DFT results

At the optB88-vdW//r2SCAN+rVV10 level, the reaction [C5H7O2]* + MoOCl4 → Cl* + [C5H7O2]MoOCl3* at a full inhibitor layer of acetylacetone (enol) (bound by Hacac + OH* → C5H7O2* + H2O; 3.6 per nm²) on amorphous Al2O3 with 7.2 OH per nm² (1.11 nm² cell) (remark: not checked against measurements; a higher saddle may lie on the way; an unconfirmed saddle; one patch of a glass that a learned potential made; the slab has a lower form) shows a saddle-point energy relative to the isolated reactants of 2.10 eV. According to r2SCAN+rVV10, the reaction Mo(NtBu)2(NMe2)2 → Mo(NtBu)2(NMe2)* + NMe2* (Mo(NtBu)2(NMe2)2 = bis(tert-butylimido)bis(dimethylamido)molybdenum) at a full inhibitor layer of aniline (bound by aniline → C6H6N* + ½ H2; 2.0 per nm²), less one molecule per cell, on clean W(110) (1.48 nm² cell) (remark: not checked against measurements) has a saddle-point energy relative to the isolated reactants of -2.11 eV, an E_a from the adsorbed state of 0.45 eV, an E_TS(inhibited) − E_TS(uninhibited), each at its best site of 3.33 eV and a reaction energy to the adsorbed products, relative to the separated reactants of -3.29 eV. At the r2SCAN on r2SCAN+rVV10 geometries level, the reaction Si-O + HBr → Si-Br + H-O of one molecule with one Si-O bond in amorphous SiO2 (at one 1.63 Å bond picked for a low transition state, with the attacked Si bonded to 4 O, and the leaving O to 2 Si at an angle of 122° to the bond) (remark: barely checked against measurements; a learned potential made the glass; probably about 0.2 eV too low, to judge by coupled cluster on molecules) shows an energy of the activated complex relative to the free gas and the bare glass of 1.02 eV and a reaction barrier measured from the molecule's most stable state beside the bond of 1.24 eV. At the rev-vdW-DF2//r2SCAN+rVV10 level, the reaction [C4H9S]* + MoCp2H2 → H* + [C4H9S]MoH(C5H5)2 (MoCp2H2 = bis(cyclopentadienyl)dihydridomolybdenum) at a full inhibitor layer of butanethiol (bound by BuSH → C4H9S* + ½ H2; 5.6 per nm²) on clean (100) surface of TiN (1.78 nm² cell) (remark: not checked against measurements; from a constrained structure, not a true saddle; the reference layer relaxed to a lower form) shows a saddle-point energy relative to the isolated reactants of 4.36 eV and an E_a from the adsorbed state of 4.71 eV. According to optB88-vdW//r2SCAN+rVV10, the reaction O-H* + Hf(NMe2)4 → O-Hf(NMe2)3* + HNMe2 (Hf(NMe2)4 = tetrakis(dimethylamido)hafnium) at a full inhibitor layer of acetylacetone (enol) (bound by Hacac + OH* → C5H7O2* + H2O; 3.3 per nm²), less one molecule per cell, on amorphous HfO₂ film surface with an areal OH density of 6.7/nm² (1.19 nm² cell) (remark: not checked against measurements; a surface atom is drawn up, over an unknown barrier; an unconfirmed saddle; one patch of a glass that a learned potential made) has a saddle-point energy relative to the isolated reactants of 0.40 eV, an E_a from the adsorbed state of 1.39 eV and an E_TS(inhibited) − E_TS(uninhibited), each at its best site of 2.41 eV. At the optB88-vdW//r2SCAN+rVV10 level, the reaction AlMe3 → C3H8Al* + H* (by C-H scission; AlMe3 = trimethylaluminium) at a full inhibitor layer of aniline (bound by aniline → C6H6N* + ½ H2; 1.9 per nm²) on bare Ru(0001) (1.57 nm² cell) (remark: not checked against measurements; an unconfirmed saddle; other bonds change too) shows a saddle-point energy relative to the isolated reactants of -0.84 eV, an E_a from the adsorbed state of 0.63 eV and an E_TS(inhibited) − E_TS(uninhibited), each at its best site of 0.26 eV. At the HSE06-D3(BJ)//r2SCAN+rVV10 level, the reaction N-H* + MoCl5 → N-MoCl4* + HCl at a full inhibitor layer of octylphosphonic acid (bound by OctPO3H2 + NH2* → PC8H18O3* + NH3; 4.3 per nm²) on NH₂/NH-terminated amorphous Si₃N₄ (4.3 NH₂/nm², 4.3 NH/nm²) (1.16 nm² cell) (remark: not checked against measurements; from a constrained structure, not a true saddle; its edge-sharing tetrahedra may be unusually reactive; one patch of a glass that a learned potential made; other bonds change too; the slab has a lower form) shows a saddle-point energy relative to the isolated reactants of 3.95 eV, an E_a from the adsorbed state of 4.55 eV and an E_TS(inhibited) − E_TS(uninhibited), each at its best site of 5.22 eV. At the rev-vdW-DF2//r2SCAN+rVV10 level, the reaction [C5H4N]* + Ru(EtCp)2 → EtCp* + [C5H4N]Ru(EtCp)* (Ru(EtCp)2 = bis(ethylcyclopentadienyl)ruthenium) at a full inhibitor layer of pyridine (bound by pyridine → C5H4N* + ½ H2; 4.7 per nm²), less one molecule per cell, on bare Cu(111) (1.48 nm² cell) (remark: not checked against measurements; from a constrained structure, not a true saddle) shows a saddle-point energy relative to the isolated reactants of 4.20 eV and an E_a from the adsorbed state of 4.99 eV. At the r2SCAN+rVV10 level, the reaction Ru(EtCp)2 → Ru(EtCp)* + EtCp* (Ru(EtCp)2 = bis(ethylcyclopentadienyl)ruthenium) at a full inhibitor layer of butylphosphonic acid (bound by BuPO3H2 → PC4H10O3* + ½ H2; 5.9 per nm²), less one molecule per cell, on clean Mo(110) (1.54 nm² cell) (remark: not checked against measurements; a surface atom is drawn up, over an unknown barrier; from a constrained structure, not a true saddle; its electronic state is in doubt; the reference layer relaxed to a lower form) shows a saddle-point energy relative to the isolated reactants of 8.53 eV, an E_a from the adsorbed state of 9.19 eV and an E_TS(inhibited) − E_TS(uninhibited), each at its best site of 11.02 eV. According to optB88-vdW//r2SCAN+rVV10, the reaction Si-H* + Mo(C6H6)2 → Si-Mo(C6H6)(C6H6·H)* on Si(100)-(2×1):H with one H per dimer atom (1.18 nm² cell) (remark: r2SCAN+rVV10 missed its lab check on barriers; a lower path may exist; a structure isn't fully relaxed) has a saddle-point energy relative to the isolated reactants of 1.38 eV. At the rev-vdW-DF2//r2SCAN+rVV10 level, the reaction O-H* + Hf(NMe2)4 → O-Hf(NMe2)3* + HNMe2 (Hf(NMe2)4 = tetrakis(dimethylamido)hafnium) at a full inhibitor layer of acetylacetone (enol) (bound by Hacac + OH* → C5H7O2* + H2O; 2.8 per nm²) on w-CoO(0001) with a bridging OH density of 5.7 × 10¹⁴ cm⁻² (Co native oxide model) (1.40 nm² cell) (remark: not checked against measurements; from a constrained structure, not a true saddle; the true top may be higher; this method nearly closes the oxide's gap) shows a saddle-point energy relative to the isolated reactants of 0.95 eV and an E_a from the adsorbed state of 1.58 eV.